Calculated properties

Task: estimate the DFT (PBEsol) result for FePtNi6 (P4/mmm, #123) ((001) biaxial strain, ε = +4.5%).
Answer: lattice constant a 3.710 Å, lattice constant c 6.656 Å, density 10.93 g/cm³, mean distance to the nearest neighbour 2.466 Å, shortest distance from Pt to its first shell of neighbours 2.546 Å and longest distance from Pt to its first shell of neighbours 2.623 Å

Q: What does DFT (PBE) give for ZrVCo6 (P63/mmc, #194)?
A: The lattice constant a is 5.164 Å and the lattice constant c is 8.370 Å.

Q: What does DFT (PBEsol) give for a sheet of MoVS4 (-1% uniaxial strain in its plane, at right angles to a shortest lattice vector)?
A: The lattice constant a is 3.146 Å, the lattice constant b is 5.396 Å, the mean distance to the nearest neighbour is 2.344 Å, the height between the outermost atoms is 3.072 Å, the shortest distance from Mo to its first shell of neighbours is 2.373 Å and the longest distance from Mo to its first shell of neighbours is 2.385 Å.

Q: What does PBE+U give for Cu2NiI6O18 (P-1)?
A: The lattice constant a is 7.561 Å, the lattice constant b is 8.407 Å and the lattice constant c is 8.615 Å.

Q: What does DFT (PBE) give for ErMn2Ga2Al8 (Cmcm, #63)?
A: The lattice constant a is 9.003 Å, the lattice constant b is 10.14 Å and the lattice constant c is 9.065 Å.

Q: What does r2SCAN meta-GGA give for HfZr5N6 (C2/m, #12) ((010) biaxial strain, ε = -0.75%)?
A: The lattice constant a is 16.70 Å, the lattice constant b is 3.249 Å, the lattice constant c is 5.565 Å, the density is 8.385 g/cm³, the mean distance to the nearest neighbour is 2.257 Å and the shortest distance from Hf to its first shell of neighbours is 2.231 Å.

Task: estimate the DFT (PBEsol) result for Mg2AgCd (Fm-3m) (+1% uniaxial strain along [111]).
Answer: lattice constant a 6.719 Å, density 5.888 g/cm³, mean distance to the nearest neighbour 2.901 Å, shortest distance from Cd to its first shell of neighbours 2.903 Å, longest distance from Cd to its first shell of neighbours 2.929 Å and mean transverse strain -0.182 %

Task: estimate the DFT (PBEsol) result for Na4AgAlSn2 (C2/m, #12).
Answer: lattice constant a 7.841 Å, lattice constant b 9.545 Å, lattice constant c 5.554 Å, density 3.712 g/cm³, mean distance to the nearest neighbour 2.961 Å and β of the conventional cell 92.18 °

Task: estimate the DFT (PBE) result for Tb2Co15Ga2C3 (R-3m, #166).
Answer: lattice constant a 8.589 Å and lattice constant c 12.33 Å

Task: estimate the r2SCAN meta-GGA result for Zn2Al5 (C2/m, #12) ((001) biaxial strain, ε = +3%).
Answer: lattice constant a 9.597 Å, lattice constant b 2.929 Å, lattice constant c 8.148 Å, density 3.877 g/cm³, mean distance to the nearest neighbour 2.756 Å and shortest distance from Al to its first shell of neighbours 2.764 Å

Q: What does DFT (PBE) give for NbWV2O8 (P2/m, #10)?
A: The lattice constant a is 4.748 Å, the lattice constant b is 2.935 Å, the lattice constant c is 9.494 Å, the density is 6.362 g/cm³, the mean distance to the nearest neighbour is 1.971 Å and the β of the conventional cell is 91.31 °.

Task: estimate the PBE+D3(BJ) result for Bi2Sb2Se3Te3 (Cm) (at 4.5 GPa).
Answer: lattice constant a 18.95 Å, lattice constant b 4.103 Å, lattice constant c 7.104 Å, density 7.763 g/cm³ and mean distance to the nearest neighbour 2.876 Å

Task: estimate the DFT (PBEsol) result for PtPdNi2Si4 (Pm) (+1.2% biaxial strain in the (100) plane).
Answer: lattice constant a 5.284 Å, lattice constant b 3.472 Å, lattice constant c 11.75 Å, density 8.181 g/cm³, mean distance to the nearest neighbour 2.338 Å and shortest distance from Pt to its first shell of neighbours 2.408 Å

Task: estimate the PBE+U result for ErGdSn (P63/mmc, #194).
Answer: lattice constant a 5.390 Å and lattice constant c 6.596 Å

Q: What does DFT (PBEsol) give for Sr2TiRuO6 (P4/mmm)?
A: The lattice constant a is 3.884 Å, the lattice constant c is 7.841 Å, the density is 5.899 g/cm³ and the mean distance to the nearest neighbour is 2.098 Å.

Q: What does r²SCAN+rVV10 give for Ge2Ga2Te5 (P-3m1, #164) ((0001) biaxial strain, ε = -2.4%)?
A: The lattice constant a is 3.992 Å, the lattice constant c is 17.00 Å, the density is 6.532 g/cm³, the mean distance to the nearest neighbour is 2.787 Å, the shortest distance from Te to its first shell of neighbours is 2.685 Å and the longest distance from Te to its first shell of neighbours is 3.027 Å.

Q: What does DFT (PBEsol) give for MnCoNi2 (Pmmm, #47)?
A: The lattice constant a is 2.462 Å, the lattice constant b is 3.505 Å, the lattice constant c is 4.941 Å, the density is 9.009 g/cm³, the mean distance to the nearest neighbour is 2.440 Å and the shortest distance from Co to its first shell of neighbours is 2.459 Å.

Task: estimate the r2SCAN meta-GGA result for ZnGeTi2O6 (R3, #146).
Answer: lattice constant a 5.139 Å, lattice constant c 14.50 Å, density 4.951 g/cm³, mean distance to the nearest neighbour 1.921 Å, shortest distance from O to its first shell of neighbours 1.878 Å and longest distance from O to its first shell of neighbours 2.083 Å

Task: estimate the r2SCAN meta-GGA result for Li2PtC2 (P-3m1, #164) (uniaxial strain ε = +0.5% along [11-20]) (remark: doubtful).
Answer: lattice constant a 3.830 Å

As measured, AuAl2 (Fm-3m) has a = 6 Å (fluorite, 298 K) and a density of 7.5 g/cm³ (C1).
Task: estimate the DFT (PBEsol) result for purple plague (AuAl2).
Answer: lattice constant a 6.012 Å, density 7.672 g/cm³ and mean distance to the nearest neighbour 2.603 Å

When unstrained Mo6Co7 (μ (Fe7W6 type), R-3m) is measured, a = 4.762, c = 25.615 Å (single crystal, X-ray diffraction).
Q: What does DFT (PBEsol) give for Mo6Co7 (R-3m, #166) ((0001) biaxial strain, ε = +1.6%)?
A: The lattice constant a is 4.763 Å, the lattice constant c is 24.89 Å, the density is 10.07 g/cm³, the mean distance to the nearest neighbour is 2.450 Å, the shortest distance from Mo to its first shell of neighbours is 2.471 Å and the longest distance from Mo to its first shell of neighbours is 3.021 Å.

Measurements on ZrC (Fm-3m) find a density of 6.7 g/cm³ (ceramic, bulk density).
Q: What does DFT (PBEsol) give for ZrC (P63mc) (started as P63mc (form 1))?
A: The lattice constant a is 3.647 Å, the lattice constant c is 44.12 Å, the density is 5.396 g/cm³, the mean distance to the nearest neighbour is 2.170 Å and the shortest distance from Zr to another atom is 2.140 Å.

Q: What does DFT (PBE) give for Ta3NbC4 (Cmmm, #65) (uniaxial strain ε = -3% along [001])?
A: The lattice constant a is 6.415 Å, the lattice constant b is 8.987 Å, the lattice constant c is 3.070 Å, the density is 12.83 g/cm³, the mean distance to the nearest neighbour is 2.217 Å and the shortest distance from Nb to its first shell of neighbours is 2.230 Å.

Task: estimate the PBE+U result for Eu2InGaO5 (Ima2).
Answer: lattice constant a 15.31 Å, lattice constant b 6.097 Å and lattice constant c 5.821 Å

Q: What does PBE+U give for Ba3LaFeO6 (R-3c, #167)?
A: The lattice constant a is 10.44 Å and the lattice constant c is 12.07 Å.

Task: estimate the PBE+U result for K3Ni2F9 (P63/mmc, #194).
Answer: lattice constant a 5.850 Å and lattice constant c 14.37 Å

Q: What does PBE+U give for Cs2V2Sb2O7 (P-3m1)?
A: The lattice constant a is 6.073 Å and the lattice constant c is 9.168 Å.

Q: What does DFT (PBE) give for InGaPAs (Pmm2, #25) (uniaxial strain ε = -1.2% along [010])?
A: The lattice constant a is 4.112 Å, the lattice constant b is 4.088 Å, the lattice constant c is 5.913 Å, the density is 4.851 g/cm³, the mean distance to the nearest neighbour is 2.480 Å and the shortest distance from As to its first shell of neighbours is 2.486 Å.

Task: estimate the DFT (PBEsol) result for Ga2AlPAs2 (Cm, #8).
Answer: lattice constant a 13.12 Å, lattice constant b 3.956 Å, lattice constant c 5.592 Å, density 4.394 g/cm³, mean distance to the nearest neighbour 2.392 Å and β of the conventional cell 115.2 °

Q: What does DFT (PBE) give for InCuH2O2 (P-4m2, #115) (at 2 GPa)?
A: The lattice constant a is 4.808 Å, the lattice constant c is 2.847 Å, the density is 5.357 g/cm³, the mean distance to the nearest neighbour is 1.460 Å, the shortest distance from In to its first shell of neighbours is 2.410 Å and the longest distance from In to its first shell of neighbours is 2.938 Å.

Task: estimate the DFT (PBE) result for Hf2TiCr2Ge3 (Cmcm, #63).
Answer: lattice constant a 3.844 Å, lattice constant b 10.73 Å and lattice constant c 12.94 Å

Task: estimate the DFT (PBE) result for HgZnTe2 (P63mc, #186).
Answer: lattice constant a 4.533 Å, lattice constant c 14.88 Å, density 6.534 g/cm³ and mean distance to the nearest neighbour 2.731 Å